DFT results

We ran r²SCAN+rVV10 on F6Rb2Re (Fm-3m, cubic) and found that its ΔHf is -2.8 eV atom⁻¹.
When Cu4KO12P3 (P-1, triclinic) is calculated with r²SCAN, the ΔHf is -1.8 eV atom⁻¹.
Experiment gives Na4O4Si (P-1) a formation enthalpy of -507.25 kcal/mol (298 K, crystalline, from the elements). When Na4O4Si (P-43n, cubic) is calculated with HSE, the ΔHf is -2.1 eV atom⁻¹.
When ordered Cs0.5K0.5H (P63/mmc, hexagonal) (start: HSE06) is calculated with derived from G0W0 from HSE06, the G₀W₀ quasiparticle gap opening relative to HSE06 is 1.78 eV.
We ran r²SCAN+U on NaNi2H3S2O10 (C2/m) (remark: the magnetic order is undecided) and found that its largest atom-resolved magnetic moment is 1.71 μ_B, its magnetization is 0.26 T and its energy advantage of parallel spin alignment over the best alternative arrangement is 0.0 meV per magnetic atom.
As measured, AlNaO2 (R-3m) has a density of 3.61 g/cm³ (α-NaFeO2 type, high-pressure form, synthesised at 110 kbar and 900 C). We ran r²SCAN on α-AlNaO2 and found that its crystal density is 3.63 g/cm3, its ΔE vs. competing phases is 28 meV/atom and its atomisation energy per atom is 5.37 eV atom⁻¹.
When Ba2LaBiO6 (P21/c) is calculated with r²SCAN, the energy cost of O2 loss is 3.54 eV per molecule and the mass of O2 liberated in step 1 per unit mass of starting material is 2.2 %.
We ran derived from HSE06 under pressure (with r²SCAN+rVV10's cells and pressures) on Rb2AgIrBr6 (Fm-3m) and found that its absolute value of the hydrostatic deformation potential of the HSE06 band gap is 0.08 eV.
We ran r²SCAN on C4FeGd2Mn (Pmc21, orthorhombic) and found that its crystal density is 8.19 g/cm3, its ΔE vs. competing phases is 305 meV/atom, its atomisation energy per atom is 5.78 eV atom⁻¹ and its density of states at the Fermi energy is 0.35 per eV per atom.
Experiment gives F4Hf (C2/c) a density of 7.1 g/cm³ and a cohesive energy of 5.97 eV per atom (heats of formation). When F4Hf (P4/nbm, tetragonal) is calculated with r²SCAN+rVV10, the crystal density is 7.06 g/cm3 and the atomisation energy per atom is 6.07 eV atom⁻¹.
When CuRbS6Y2 (C2/m, monoclinic) is calculated with r²SCAN+rVV10, the net magnetic moment μ is 0.0 μB/atom.
When TiFeCoSn (P4/nmm) is calculated with r²SCAN, the ΔHf is -0.2 eV atom⁻¹.
When CrO7OsSr3 (I4mm, tetragonal) is calculated with r²SCAN, the net magnetic moment μ is 0.0 μB/atom.
When AsBiMnO6 (P312, trigonal) is calculated with r²SCAN+U, the cell volume per atom is 12 Å3/atom.
When C3S2Cl4 (Cmme) is calculated with r²SCAN+D4, the net magnetic moment μ is 0.0 μB/atom.
We ran r²SCAN+rVV10 on GeK2MgS4 (I-42m, tetragonal) and found that its ΔHf is -1.2 eV atom⁻¹.